DFT results

We ran HSE on Sn on Ga's site next to a vacancy of Ga in wurtzite GaN (P63mc) (charge +1, spin 3/2, about Cs symmetry, nucleus: N with 3 Ga at 1.93 to 1.94 Å, with the most spin, mean of 2 alike) (remark: the ground state is unsure) and found that its isotropic ¹⁴N hfcc is 11.9 MHz, its ¹⁴N anisotropic hyperfine constant b (A∥ = a + 2b) is 13.0 MHz, its ¹⁴N nuclear quadrupole coupling constant is 4.34 MHz, its electric field gradient asymmetry parameter is 0.03, its net spin within the atom's Voronoi cell is 0.866 electrons and its Ns↑ − Ns↓ in the atom's PAW sphere is 0.024 electrons.
When the Zn_Al-C_N associate in AlN (charge -1, spin 1/2, about C3v symmetry, nucleus: N with 4 Al at 1.88 to 1.92 Å, 2.97 Å from the atom with the most spin, mean of 3 alike) is calculated with DD-PBE0 on HSE06 geometries, the isotropic ¹⁴N hfcc is 5.95 MHz, the ¹⁴N anisotropic hyperfine constant b (A∥ = a + 2b) is 1.88 MHz, the ¹⁴N nuclear quadrupole coupling constant is 0.11 MHz and the net spin within the atom's Voronoi cell is 0.034 electrons.
When a substitutional copper impurity at the boron site in zinc-blende BN (charge 0, spin 1, about C2v symmetry, nucleus: N with 4 B at 1.54 to 1.57 Å, 3.93 Å from the atom with the most spin, mean of 4 alike) is calculated with DD-PBE0 on HSE06 geometries, the isotropic ¹⁴N hfcc is 1.57 MHz, the ¹⁴N anisotropic hyperfine constant b (A∥ = a + 2b) is 0.50 MHz, the ¹⁴N nuclear quadrupole coupling constant is -0.27 MHz and the net spin within the atom's Voronoi cell is 0.014 electrons.